Calculated properties

Crystal  System  Method  Result
the first transition state in the aqueous cleavage of the Si-H bond of SiH(OH)2-H by HF2⁻  3 further explicit waters, etchant at 1 mol/L, associative path; at this point: Si-F forms  B3LYP-D4/C-PCM  Si-H bond distance (bond to the leaving group) 1.471 Å; magnitude of the imaginary wavenumber 92 cm^-1; length of the partially formed Si-F bond 2.243 Å; bond angle between the attacking and departing groups 79 °
the second transition state in the aqueous oxidation of the Si-H bond of Si(SiH3)F2-H (a cluster model of silicon) by H2O2 with HCl  3 further explicit waters, etchant at 1 mol/L, its parts already together, multistep oxidation; at this point: Si-O forms, H-O forms, Si-H breaks, O-O breaks and H transfer  B3LYP-D4/C-PCM  Si-H bond distance (bond to the leaving group) 1.557 Å; magnitude of the imaginary wavenumber 599 cm^-1; length of the partially formed Si-O bond 2.949 Å; bond angle between the attacking and departing groups 92 °